an O vacancy with added H near the interface of SiO2 on the polar faces of GaN (0.7 Å from the Ga-face GaN (0001) interface (interface 1) into the amorphous SiO2) was studied in r2SCAN meta-GGA (remark: one site in one model; a metastable level in HSE06; includes a wider rearrangement of the stack; the same calculation in HSE06 missed its lab check), where its Fermi level position above the GaN VBM where the stable charge state changes between 0 and -1 equals 1.82 eV.
Within HISS, interstitial H near the interface of Al2O3 on GaN(0001) (3.7 Å into the amorphous Al2O3 from interface 1, the Ga face, (0001), of GaN against Al2O3, bonded to 1 O at charge +1, bonded to 2 Al at charge -1) (remark: one site in one model; one charge is only metastable; its depth differs with its charge; the same calculation in HSE06 missed its lab check) is found to have a Fermi level position above the GaN VBM where the stable charge state changes between +1 and 0 of 5.12 eV.
an N vacancy near the interface of pseudomorphic Al0.25Ga0.75N on GaN(0001) (1.6 Å into the GaN from interface 1, the Ga face, (0001), of GaN against Al0.25Ga0.75N, at a site bonded to 4 Ga) was studied in HSE06 hybrid DFT (remark: one site in one model; this method missed its lab check), where its Fermi level position above the GaN VBM where the stable charge state changes between +3 and +1 equals 0.45 eV, its thermodynamic transition level (+3/+1), energy below the conduction band edge of GaN equals 2.76 eV, its Fermi level position above the Al0.25Ga0.75N VBM where the stable charge state changes between +3 and +1 equals 0.68 eV, its thermodynamic transition level (+3/+1), energy below the conduction band edge of Al0.25Ga0.75N equals 3.03 eV, its Fermi level position above the GaN VBM where the stable charge state changes between +1 and 0 equals 3.08 eV and its thermodynamic transition level (+1/0), energy below the conduction band edge of GaN equals 0.13 eV.
interstitial H near the interface of Si3N4 on the polar faces of GaN (5.4 Å into the GaN from interface 2, the N face, (000-1), of GaN against Si3N4, bonded to 1 Ga + 1 N at charge +1, bonded to 3 Ga at charge -1) was studied in HSE06 hybrid DFT (remark: one site in one model; this method missed its lab check), where its Fermi level position above the GaN VBM where the stable charge state changes between +1 and -1 equals 2.77 eV, its thermodynamic transition level (+1/-1), energy below the conduction band edge of GaN equals 0.44 eV, its defect level (+1/-1) above EV of a-Si3N4 equals 2.52 eV and its energy from the +1/-1 transition level up to the amorphous Si3N4 CBM equals 1.92 eV.
interstitial H near the pseudomorphic Al0.5Ga0.5N/GaN(0001) interface (in the GaN layer, 5.3 Å from its Ga-polar (0001) boundary with Al0.5Ga0.5N (interface 1), +1 state bonded to 1 N, -1 state to 3 Ga) was studied in TASK (remark: one site in one model; the same calculation in HSE06 missed its lab check), where its Fermi level position above the GaN VBM where the stable charge state changes between +1 and -1 equals 2.47 eV.
Within r2SCAN meta-GGA, an N dangling bond (backed by three Ga) with O in place of the N near the interface of Al2SiO5 on GaN(0001) (1.2 Å into the GaN from interface 2, the N face, (000-1), of GaN against Al2SiO5) (remark: one site in one model; the same calculation in HSE06 missed its lab check) is found to have a Fermi level position above the GaN VBM where the stable charge state changes between +1 and 0 of 0.32 eV.